formula, case, method, remark, lower aluminum net Bader charge per unit area [e/nm²], net charge per unit area of the upper MoSi2 from Bader analysis [e/nm²]
stack of fcc aluminum (111) topped by MoSi2 (110) in its C11b phase, "layers listed bottom to top, 7:3 commensurate supercell, up to 2.5% strain, close-packed directions misaligned by 19° between successive crystals", r2SCAN, an idealized interface, 6.2, -6.2